Calculations on GeSi2N4 in Pm with GFN1-xTB (tight binding) yield a hole mass (harmonic mean over directions) of 1.967 m_e. When unstrained SiC (α, hexagonal, P63mc) is measured, the hole mass is 1 m_e. Calculations on 21R-SiC in R3m (+1.5% uniaxial strain along [1-100]) with GFN1-xTB (tight binding) yield a hole mass (harmonic mean over directions) of 0.856 m_e. Calculations on perovskite TaSrNO2 (+4.5% biaxial strain in the (100) plane, other dimensions held) with DFT (PBEsol) yield a hole mass (harmonic mean over directions) of 0.386 m_e, an energy relative to the unstrained cell of 70.71 meV/atom and a mean in-plane stress, positive in tension of 17.76 GPa. Calculations on TlGaAlP3 in Imm2 (on the lattice of InGaAlP3) with DFT (PBEsol) yield a hole mass (harmonic mean over directions) of 0.183 m_e. Calculations on Pb2TiZrO6 in P4/mmm with r2SCAN meta-GGA yield a hole mass (harmonic mean over directions) of 0.474 m_e. With LDA+SOC, we obtain for WSSe in P-6m2 (-3% biaxial strain in the (0001) plane) a hole mass (harmonic mean over directions) of 0.611 m_e. Calculations on Rb2GeSe3 in C2/m (-2.4% uniaxial strain along [001], other dimensions held) with DFT (PBEsol) yield a hole mass (harmonic mean over directions) of 1.379 m_e, an energy relative to the unstrained cell of 2.261 meV/atom and a uniaxial stress, positive in tension of -0.735 GPa. Calculations on Ga2PAs in Cm (-3% biaxial strain in the (100) plane, other dimensions held) with GLLB-SC yield a hole mass (harmonic mean over directions) of 0.219 m_e. Calculations on Ga2AlP3 in C222 (+1.5% biaxial strain in the (010) plane) with DFT (PBE) yield a hole mass (harmonic mean over directions) of 0.251 m_e, an energy relative to the unstrained cell of 3.562 meV/atom and a mean in-plane stress, positive in tension of 1.868 GPa. Calculations on Sn2GeSiO8 in P3 with DFT-LDA yield a hole mass (harmonic mean over directions) of 2.919 m_e. Calculations on In2Au2O3S3 in C2 with r2SCAN meta-GGA yield a hole mass (harmonic mean over directions) of 0.844 m_e. With DFT (PBE), we obtain for Ti2CaSrO6 in Cmcm (+2% biaxial strain in the (001) plane, other dimensions held) (remark: doubtful) a hole mass (harmonic mean over directions) of 1.748 m_e. Calculations on monoclinic HfO2 in P21/c with DFT (PBEsol) (remark: doubtful) yield a hole mass (harmonic mean over directions) of 2.541 m_e. With DFT (PBE), we obtain for GeC2O6 in C222 (remark: doubtful) a hole mass (harmonic mean over directions) of 2.197 m_e. With DFT (PBE), we obtain for Sn2CdMgO6 in R3 (+2% biaxial strain in the (0001) plane, other dimensions held) a hole mass (harmonic mean over directions) of 2.489 m_e and a mean in-plane stress, positive in tension of 6.859 GPa. Calculations on Ta2LuYO8 in C2 (+1% uniaxial strain along [010]) with DFT (PBEsol) yield a hole mass (harmonic mean over directions) of 1.833 m_e, an energy relative to the unstrained cell of 0.651 meV/atom and a uniaxial stress, positive in tension of 1.996 GPa. With r2SCAN+rVV10, we obtain for FeCsS2 in Immm (+1.5% uniaxial strain along [010], other dimensions held) a hole mass (harmonic mean over directions) of 1.430 m_e and a largest spin moment on one atom of 3.273 μB. With DFT (PBE), we obtain for Hf2TiO6 in P-3m1 a hole mass (harmonic mean over directions) of 0.711 m_e. With GFN1-xTB (tight binding), we obtain for GeSi5C6 in P3m1 (at 4 GPa) a hole mass (harmonic mean over directions) of 1.055 m_e. Calculations on WHfO5 in I4mm with DFT (PBE) (remark: doubtful) yield a hole mass (harmonic mean over directions) of 1.630 m_e. Calculations on SnSi6C7 in R3m (+3% uniaxial strain along [11-20], other dimensions held) with GFN1-xTB (tight binding) yield a hole mass (harmonic mean over directions) of 2.093 m_e. Calculations on ZnF2 in P3121 with GLLB-SC yield a hole mass (harmonic mean over directions) of 2.690 m_e. Calculations on β-NaFeO2-type MgSiN2 (+1% biaxial strain in the (010) plane) with DFT (PBEsol) yield a hole mass (harmonic mean over directions) of 1.422 m_e, an energy relative to the unstrained cell of 1.844 meV/atom and a mean in-plane stress, positive in tension of 2.795 GPa. With DFT (PBEsol), we obtain for Sn2Hf4SiGeO16 in P-4m2 a hole mass (harmonic mean over directions) of 1.470 m_e. Calculations on Al2GaIn2Sb5 in Cm (-4.5% biaxial strain in the (001) plane) with r2SCAN meta-GGA yield a hole mass (harmonic mean over directions) of 0.137 m_e, an energy relative to the unstrained cell of 38.71 meV/atom and a mean in-plane stress, positive in tension of -4.525 GPa. Calculations on VZrCl6 in Fm-3m with DFT (PBE) (remark: not the ground state) yield a hole mass (harmonic mean over directions) of 2.957 m_e, a shear modulus (Hill average) of 22.51 GPa, a Young's modulus (Hill average) of 57.81 GPa, an elastic constant C11 of 109.9 GPa, an elastic constant C12 of 11.93 GPa and an elastic constant C44 of 12.57 GPa. With DFT (PBEsol), we obtain for AsIn3O6 in R3 a hole mass (harmonic mean over directions) of 2.468 m_e. With DFT (PBEsol), we obtain for Y2SiWO8 in I-4 (remark: doubtful) a hole mass (harmonic mean over directions) of 3.528 m_e. Calculations on Al4TeSe2S in P3m1 with PBE+D3(BJ) yield a hole mass (harmonic mean over directions) of 0.310 m_e, a shear modulus (Hill average) of 18.22 GPa, a Young's modulus (Hill average) of 45.54 GPa, an elastic constant C11 of 90.17 GPa and an elastic constant C12 of 23.66 GPa. With rev-vdW-DF2, we obtain for CdTeMoO6 in P-421m (-1.2% biaxial strain in the (001) plane) a hole mass (harmonic mean over directions) of 1.808 m_e, an energy relative to the unstrained cell of 2.510 meV/atom and a mean in-plane stress, positive in tension of -2.165 GPa. Calculations on LiPb2O6I in Fm-3m with optB88-vdW (remark: doubtful) yield a hole mass (harmonic mean over directions) of 1.824 m_e. Calculations on HfTi3O8 in C2/m (+0.8% uniaxial strain along [001]) with DFT (PBE) yield a hole mass (harmonic mean over directions) of 3.261 m_e, an energy relative to the unstrained cell of 0.317 meV/atom and a uniaxial stress, positive in tension of 1.170 GPa.